Simulation summary

We ran r2SCAN on trigonal magnesium cadmium zinc selenide Mg3CdZn4Se8 [P3m1] and found that its me* is 0.15 m₀.